{"compound": "AgInTe2", "space_group": "I-42d", "system": "Fe substituting for In, 1 in 10", "method": "PBEsol", "remark": "doubtful: the moment doesn't fit the electron count, so bands are partly filled on this k-mesh", "total spin magnetic moment of the cell [Bohr magnetons]": 4.252, "max. atomic spin moment m_s [Bohr magnetons]": 3.191}